Simulation summary

crystal	system	theory	remark	thermochemical threshold energy at 0 K [eV]
gas-phase ion-pair formation e⁻ + SiH3(vinyl) → SiH2(vinyl)⁺ + H⁻ + e⁻	-	r2SCAN-D4//ωB97X-D3(BJ)	not checked against measurements	10.26
the gas-phase dissociative electron attachment e⁻ + MoO2(Me-amd) → MoO2⁻ + Me-amd	Me-amd: N,N'-dimethylacetamidinato	r2SCAN-D4//ωB97X-D3(BJ)	not checked against measurements	2.92
gas-phase dissociative electron attachment e⁻ + GeMe3(SMe) → GeMe3⁻ + SMe	-	r2SCAN-D4//ωB97X-D3(BJ)	not checked against measurements	2.11
gas-phase dissociative electron attachment e⁻ + MoCl(PMe3)2 → Mo(PMe3)2⁻ + Cl	-	ωB97M-V//ωB97X-D3(BJ)	not checked against measurements; a ground state's spin is unsure	5.27
gas-phase electron-impact dissociative ionization IrBr + e⁻ → Ir⁺ + Br + 2e⁻	-	PBE0-D3(BJ)//ωB97X-D3(BJ)	not checked against measurements; includes a large, rough spin-orbit shift; a ground state's spin is unsure	11.89
gas-phase dissociative electron attachment e⁻ + Ru(CO)2(CNMe) → Ru(CO)2⁻ + CNMe	CNMe: methyl isocyanide	B2GP-PLYP-D3(BJ)//ωB97X-D3(BJ)	not checked against measurements	0.64
the gas-phase dissociative ionization e⁻ + WCp(CO)2 → WCp(CO) + CO⁺ + 2 e⁻	-	ωB97M-V//ωB97X-D3(BJ)	not checked against measurements; a ground state's spin is unsure	16.57
dissociative electron capture by gaseous AlCl2(OH2) to form the AlCl2⁻ anion and neutral H2O	-	B2GP-PLYP-D3(BJ)//ωB97X-D3(BJ)	not checked against measurements	-1.46
gas-phase reaction e + Hf(NCO) → Hf⁺ + NCO + 2e	-	B2GP-PLYP-D3(BJ)//ωB97X-D3(BJ)	not checked against measurements; an atom's spin-orbit lowering may be too small	11.91
the gas-phase dissociative ionization e⁻ + InH(OMe)2 → InH(OMe)⁺ + OCH3 + 2 e⁻	-	CCSD(T)//ωB97X-D3(BJ)	not checked against measurements	10.21
SH⁻ + SbCl2 fragmentation channel in DEA to gaseous SbCl2(SH)	-	CCSD(T)//ωB97X-D3(BJ)	not checked against measurements	0.32
gas-phase dissociative electron attachment e⁻ + GeCl3(OtBu) → GeCl3 + OtBu⁻	-	PBE0-D3(BJ)//ωB97X-D3(BJ)	not checked against measurements	1.83